Simulation summary

Crystal  Space group  Case  Method  Remark  Result
interfacial Mn replacing Sc in the CSL-matched interface of Al3Sc(111) with a two-layer graphene stack  -  1 solute atom/0.87 nm², supercell matching 3:16 surface cells, rotation θ = 30°, ε(graphene) = 1.8%, 1.8%  rev-vdW-DF2  not checked against measurements; an idealized interface, with no sites tried inside the graphene  solute binding energy at the most stable site relative to a substitutional site in bulk Al3Sc, negative if bound -0.57 eV
2H-AlN  -  point defect Sn(Al), charge 0, spin 1/2, about Cs symmetry, nucleus: N with 3 Al at 1.89 to 1.91 Å and 1 Sn at 2.10 Å, 2.1 Å from the atom with the most spin  r2SCAN on HSE06 geometries  this charge is never the stable one; in a test radical the isotropic part was over 25% off the all-electron value  isotropic ¹⁴N hfcc 11.9 MHz; axial part b of the ¹⁴N hyperfine interaction (A∥ = a_iso + 2b) 0.64 MHz
gas-phase proton-transfer reaction Ga(C2H5)2Cl + HCl → Ga(C2H5)Cl2 + C2H6  -  -  transition-state theory with Eckart tunneling on PBE0-D3(BJ)//ωB97X-D3(BJ)  the same calculation in ωB97M-V missed its lab check on rates  base-10 logarithm of the limiting high-pressure rate constant k_∞ in cm³ molecule⁻¹ s⁻¹ at 100 °C -16.2; base-10 logarithm of the limiting high-pressure rate constant k_∞ in cm³ molecule⁻¹ s⁻¹ at 200 °C -15.6; base-10 logarithm of the limiting high-pressure rate constant k_∞ in cm³ molecule⁻¹ s⁻¹ at 300 °C -15.2; base-10 logarithm of the limiting high-pressure rate constant k_∞ in cm³ molecule⁻¹ s⁻¹ at 400 °C -14.8
H-decorated V_Si near the HfO2/Si(001) interface  -  3.1 Å beneath the top (001) surface of Si in contact with HfO2, interface 1  HISS  one site in one model; not checked against measurements  binding energy of H relative to a free H atom (positive if bound), charge state -1 before and after binding 3.17 eV; binding energy of H relative to a free H atom (positive if bound), charge state -2 before and after binding 2.86 eV; dissociation energy to release a free H atom with the Fermi level at the CBM of Si (positive if bound) 3.10 eV
the reaction SiH4* → SiH3* + H* on Ni/Si-terminated NiSi(111) precovered with 8.6 CO per nm²  -  1.16 nm² cell  optB88-vdW//rev-vdW-DF2  not checked against measurements; the surface itself rearranges; the layer rearranges into a higher form than its reference, and a lower one may exist  reaction energy with each species adsorbed separately -0.44 eV
amorphous oxide of In and Zn in the atomic ratio 2:1  -  Zn atom (neighbours O at 2.05, 2.10, 2.10 and 2.23 Å; H at 1.70 Å; nearest metal Zn at 2.80 Å; 1.7 Å from the defect) at an O vacancy holding one H (charge -1; as H on metal; the missing O was bonded to 2 In and 1 Zn; nearest metals In at 1.4 Å, In at 2.0 Å, Zn at 3.1 Å, Zn at 3.2 Å and In at 3.7 Å)  LAK on r2SCAN geometries  such values missed their lab check; a learned potential made the glass; metals trap two of the electrons, and in HSE06 such forms are almost never as stable as charge +1; includes a lasting rearrangement of the glass; the sign means little, as η is near 1  nuclear quadrupole coupling constant C_Q of ⁶⁷Zn -9.6 MHz; η_Q 0.99
Si2CN4  Aea2  Re on Si's site  HSE  spin-orbit coupling matters here, and is left out; less sure for a partly filled d or f shell; the carriers may be the host's own; a charge may not be stable; the host's gap may be too narrow  (-/3-) thermodynamic transition level above the valence band edge 4.51 eV; (-/3-) thermodynamic transition level below the conduction band edge 1.27 eV
bare Cu2O(111)  -  C atom (bonded to 3 C and Ru; one of 2 alike) of intact adsorbed Ru(EtCp)2, coverage 0.81 per nm²  r2SCAN ΔSCF on r2SCAN+rVV10 geometries  not checked against measurements; another termination may be more stable; the surface is metastable, as it has a lower form; less sure, as electrons probably drifted into a level that the hole pulls down  core-level C 1s binding-energy shift (relative to C bonded to 3 C and Ru in gaseous Ru(EtCp)2) 0.27 eV; final-state (screening) part of the C 1s shift (relative to C bonded to 3 C and Ru in gaseous Ru(EtCp)2) -1.12 eV
beta-Ga2O3  -  point defect Sb(Ga), 6-fold O-coordinated Ga site, mean distance 2.00 Å, total magnetic moment 0 μB for q = +2 and 1 μB for q = +1  HSE  one charge is never the lowest (negative U); the host also self-traps holes; such barriers missed their lab check, and real ones can be far lower  classical thermal barrier for hole capture from the 1D configuration-coordinate model, starting charge state +1 1.05 eV
amorphous indium gallium zinc oxide with an atomic ratio of In:Ga:Zn = 2:3:1  -  16 O atoms (those within 4 Å of the defect) at an O vacancy with one H 2.6 Å away (charge -1; as H on metal; the missing O was bonded to 3 In; the metals nearest to the vacant site are In at 1.5 Å, In at 2.0 Å, In at 2.3 Å, Ga at 3.1 Å and Zn at 3.2 Å)  r²SCAN  not checked against measurements; a learned potential made the glass; metals trap two of the electrons, and in HSE06 such forms are almost never as stable as charge +1; without the cell's charged background, about 0.2 eV higher per unit of positive charge  mean initial-state ΔE_B(O 1s) relative to the same atoms with no defect -0.09 eV
reaction of adsorbed cyclo[C(CHC)CH(O)CHCHCH] with adsorbed O to adsorbed cyclo[C(CHC)CH(O)CHCCH] and OH on Rh(100)  -  -  r2SCAN+rVV10//rev-vdW-DF2  not checked against measurements  reaction energy with each species adsorbed separately 0.51 eV
one Ti adatom on monolayer MoS2 stretched biaxially by 1.5%  -  -  HSE06+D3(BJ)//r2SCAN+rVV10  the same calculation in r2SCAN+rVV10 missed its lab check on metal adatoms; the adatom is metastable, as it's lower once it enters or rearranges the surface; functionals disagree on its spin  energy of adsorption from the free atom (negative for stable adsorption) -2.583 eV
NiAl  Pm-3m  under uniaxial tension along [210], all other stress components relaxed  r²SCAN  past the first instability in r2SCAN  ε_trans along [001] at ε_axial = +45% -10.4 %
InGaZnO4  P2/m  W(In)-V(Ga) associate, ordered-cation cell, In site, coordination number 6 (O), d_avg = 2.19 Å, M = 1 μB (q = +1), M = 0 μB (q = 0), metastable at q = +1  DD-r2SCAN  the same atoms are lower as another defect; such values missed their lab check  photoluminescence linewidth at 0 K for recombination of a conduction-band electron with the defect in charge state +1 0.48 eV; spectral width of the emission at T = 0 K (h⁺ capture, initial q = 0) 0.38 eV
(111) face of bare nickel  -  ordered monolayer of the phosphonic acid C6H7O3P (R-PO(OH)2 → RPO3H* + ½ H2, R = phenyl)  r2SCAN+rVV10 on rev-vdW-DF2 geometries  not checked against measurements; a small difference, which magnifies errors  differential reaction energy per molecule from 3.21 to 3.85 molecules/nm² (negative = favorable) -3.1 eV; differential reaction energy per molecule from 3.85 to 4.81 molecules/nm² (negative = favorable) -1.5 eV
(100)-oriented ZrN with a clean surface  -  removal of one surface atom as Zr(g), lateral cell area of 0.84 nm²  rev-vdW-DF2//r2SCAN+rVV10  not checked against measurements; an upper bound  ΔE_rem (minimum over sites found, any ligands supplied by the surface) 9.48 eV